First-principles data

## the aqueous half-reaction [SnF3(OH)3]²⁻ + 2 H⁺ + 2 e⁻ ⇌ [SnF3(OH)]²⁻ + 2 H2O
PBE0-D3(BJ)/SMD//B3LYP-D4 with no outer waters results
remark: the same calculation in ωB97M-V/SMD missed its lab check; the method's mean absolute error on like measurements is 0.38 V
standard reduction potential vs SHE: -0.01 V

## bare Cu(100), ordered monolayer of the alkyne C14H26 (R-C≡CH → RCC* + ½ H2, R = dodecyl), 3.94 molecules per nm², 1 per cell
rev-vdW-DF2 results
remark: this kind of calculation missed its lab check; such tilts were far too large
tilt of the tails from the surface normal: 48 degrees

## the aqueous equilibrium [Hf(OH)2(H2O)6]²⁺ + H4SiO4 ⇌ [Hf(H3SiO4)(OH)(H2O)5]²⁺ + 2 H2O, ligand, in any protonation state: silicate
LC-ωPBE-D3(BJ)/SMD//B3LYP-D4 with no outer waters results
remark: not checked against measurements, and ωB97M-V/SMD's mean absolute error on binding constants is 8.1 log units
log10 of the equilibrium constant at 25 °C: 6.1

## amorphous InGaZnO4 (cooled at 270 K/ps), O atom (neighbours Zn at 1.89 Å (which has 4 O), Zn at 1.90 Å (4 O), Zn at 1.99 Å (4 O), Zn at 2.10 Å (5 O)), defect-free, quenched sample 6
LAK ΔSCF on r2SCAN geometries results
remark: not checked against measurements; a learned potential made the glass
core-level O 1s binding-energy shift (relative to its element's mean in the defect-free film): -0.20 eV

## otherwise clean Ge(001)-(2×1) surface, reaction GeH2* → Ge* + H2(g) (elimination from an adsorbed fragment; the group's H leaves with one of its own H atoms) bridging the two atoms of one dimer (Ge and Ge), 2.56 nm² cell
transition-state theory on rev-vdW-DF2//r2SCAN+rVV10 results
remark: not checked against measurements; the surface rearranged as it relaxed
log10 of the rate constant of crossing the barrier in s⁻¹ (300 °C): 5.7
log10 of the rate constant of crossing the barrier in s⁻¹ (400 °C): 6.8
log10 of the rate constant of crossing the barrier in s⁻¹ (500 °C): 7.6

## LuNiC2 (space group Amm2)
r2SCAN meta-GGA results
remark: not checked against measurements; the lattice has imaginary phonons at 295 K in one or more functionals
share of the projected density of states at the Fermi level (Lu s orbitals): 2 %
share of the projected density of states at the Fermi level (Lu p orbitals): 1 %
share of the projected density of states at the Fermi level (Lu d orbitals): 36 %
share of the projected density of states at the Fermi level (Ni p orbitals): 2 %
share of the projected density of states at the Fermi level (Ni d orbitals): 29 %
share of the projected density of states at the Fermi level (C s orbitals): 1 %

## isolated Mn⁰–I⁰ atom pair, lowest electronic state found, spin-unrestricted
scalar-relativistic MP2 results
remark: unlike r2SCAN's
net number of unpaired spins (1 Å apart): 0.00
net number of unpaired spins (1.2 Å apart): 2

## amorphous SiO$_{2}$ with a methylated surface, used as a model of SiOCH, having 2.8 Si-CH$_{3}$ and 1.4 OH per square nanometer, reaction O-H* + SiH3Cl → O-SiH2Cl* + H2, 1.45 nm² cell
r2SCAN+rVV10 results
remark: this method missed its lab check on barriers; one patch of a glass that a learned potential made; the slab may have a lower form
activation barrier (from the adsorbed state): 1.49 eV
transition-state energy (relative to the separated reactants): 1.07 eV

## diamond cubic Si, substitutional germanium impurity complexed with a silicon vacancy, charge +1, spin 1/2, about Cs symmetry, nucleus: Ge with 3 Si at 2.40 to 2.44 Å, part of the defect, 3.78 Å from the atom with the most spin
PBEsol on HSE06 geometries results
remark: sensitive to the k-mesh
net spin on the atom (in its Voronoi cell): 0.078 electrons

## clean Mo(110), reaction C4H10O3P* + H2O → BuPO3H2 + OH* at a full inhibitor layer of butylphosphonic acid (bound by BuPO3H2 → PC4H10O3* + ½ H2; 5.9 per nm²), 1.54 nm² cell, gas at 10 Pa
transition-state theory on rev-vdW-DF2//r2SCAN+rVV10 results
remark: r2SCAN+rVV10 missed its lab check on layers' densities and losses; a higher saddle may lie on the way
log10 of the reverse rate constant in s⁻¹ (250 °C): 12.4
log10 of the reaction probability per collision (250 °C): -11.1

## the gas-phase ligand exchange SiH3N(CH3)2 + BH3 → SiH4 + BH2N(CH3)2
ωB97X-D3(BJ) results
reaction entropy at 298 K and 1 bar: -21.0 J/(mol K)
zero-point contribution to the reaction enthalpy: 6.9 kJ/mol

## gas-phase protolysis Ni(acac)2 + N2H4 → Ni(NH2NH)(acac) + Hacac, Hacac: acetylacetone (enol), acac: acetylacetonate
r2SCAN-D4//ωB97X-D3(BJ) results
remark: the same calculation in ωB97M-V missed its lab check on activation energies; a ground state's spin is unsure; spin-contaminated
transition-state enthalpy at 298 K (relative to the separated reactants, singlet path, step 1 of 2): 47.8 kJ/mol